DFT results

Interstitial Pt in cubic Y2O3 (Ia-3) (with the pure elements as reservoirs) was studied in r2SCAN with HSE06 band edges (remark: a lower state may be missing; not checked against measurements), where its formation energy with Fermi level in mid gap equals 4.02 eV and its most stable charge with Fermi level in mid gap equals 0.00 e. The P_i defect in C-type Sc2O3 (atoms exchanged with reservoirs of the pure elements) was studied in HSE06 hybrid DFT (remark: a lower state may be missing; not checked against measurements), where its formation energy with Fermi level in mid gap equals 3.16 eV, its most stable charge with Fermi level in mid gap equals 3 e, its formation energy with Fermi level at valence band top (charge +3) equals -5.41 eV, its formation energy with Fermi level at valence band top (charge +1) equals 1.73 eV and its formation energy with Fermi level at valence band top (charge -1) equals 9.60 eV. Interstitial Au in GeSi3 (P-4m2) (an ordered alloy, with the pure elements as reservoirs) was studied in HSE06 hybrid DFT (remark: a lower state may be missing; not checked against measurements), where its formation energy with Fermi level in mid gap equals 2.69 eV, its most stable charge with Fermi level in mid gap equals 1 e, its formation energy with Fermi level at valence band top (charge +1) equals 2.22 eV, its formation energy with Fermi level at valence band top (charge 0) equals 2.99 eV and its formation energy with Fermi level at valence band top (charge -1) equals 3.81 eV. Within rev-vdW-DF2 with HSE06 band edges, the Zr_Ga defect in GaN (atoms exchanged with reservoirs of the pure elements) (remark: not checked against measurements) is found to have a formation energy with Fermi level in mid gap of -1.65 eV and a most stable charge with Fermi level in mid gap of 1 e. Interstitial Ni in zinc-blende AlAs (F-43m) (with the pure elements as reservoirs) was studied in rev-vdW-DF2 with HSE06 band edges (remark: a lower state may be missing; not checked against measurements), where its formation energy with Fermi level in mid gap equals 1.21 eV and its most stable charge with Fermi level in mid gap equals 0.00 e. Within r2SCAN with HSE06 band edges, interstitial Pd in HfO2 (Pca21) (with the pure elements as reservoirs) (remark: a lower state may be missing; not checked against measurements) is found to have a formation energy with Fermi level in mid gap of 5.56 eV and a most stable charge with Fermi level in mid gap of 0.00 e. The O_i defect in 3R-MoS2 (atoms exchanged with reservoirs of the pure elements) was studied in HSE06 hybrid DFT (remark: a lower state may be missing; not checked against measurements), where its formation energy with Fermi level in mid gap equals 0.06 eV, its most stable charge with Fermi level in mid gap equals 0.00 e and its formation energy with Fermi level at valence band top (charge 0) equals 0.06 eV. Within HSE06 hybrid DFT, the Sb_Si defect in β-SiC (atoms exchanged with reservoirs of the pure elements) (remark: not checked against measurements) is found to have a formation energy with Fermi level in mid gap of 3.08 eV, a most stable charge with Fermi level in mid gap of 1 e and a formation energy with Fermi level at valence band top (charge +1) of 1.96 eV. Within HSE06 hybrid DFT, C on W's site in 2H-WS2 (P63/mmc) (with the pure elements as reservoirs) (remark: a hybrid suits this metal reservoir poorly; not checked against measurements) is found to have a formation energy with Fermi level in mid gap of 8.00 eV, a most stable charge with Fermi level in mid gap of -1 e, a formation energy with Fermi level at valence band top (charge 0) of 8.22 eV, a formation energy with Fermi level at valence band top (charge -1) of 8.79 eV and a formation energy with Fermi level at valence band top (charge -2) of 10.08 eV. Within rev-vdW-DF2 with HSE06 band edges, the N_Se defect in 3R-InSe (at the 3a Wyckoff position, CN = 3 (In), d_avg = 2.65 Å, Δμ_i = 0 for all exchanged species, referenced to the pure elements) (remark: not checked against measurements) is found to have a formation energy with Fermi level in mid gap of 2.48 eV and a most stable charge with Fermi level in mid gap of -1 e. Within r2SCAN+rVV10 with HSE06 band edges, N on Se's site in cristobalite-like GeSe2 (I-42d) (with the pure elements as reservoirs) (remark: not checked against measurements) is found to have a formation energy with Fermi level in mid gap of 1.83 eV and a most stable charge with Fermi level in mid gap of -1 e. The Pb_Zr defect in monoclinic ZrO2 (P2_1/c, no. 14) (atoms exchanged with reservoirs of the pure elements) was studied in r2SCAN with HSE06 band edges (remark: not checked against measurements), where its formation energy with Fermi level in mid gap equals 8.79 eV and its most stable charge with Fermi level in mid gap equals 0.00 e.